Simulation summary

compound  space group  method  volume [Å3/atom]
AgPbBr3  Pm  DFT (PBEsol)  35.7